| Compound | Symmetry | Case | Functional | Maximum atomic magnetic moment [Bohr magnetons] | Minimum local magnetic moment (negative if antiparallel to the largest) [Bohr magnetons] | sum of local magnetic moments per 2-atom cell [Bohr magnetons] |
|---|---|---|---|---|---|---|
| hexagonal titanium | P6₃/mmc | unsupported 0.46-nm-thick nanosheet with (0001) faces, made, 2 atomic layers | PBEsol on rescaled r2SCAN geometries | 0.51 | -0.51 | 0.00 |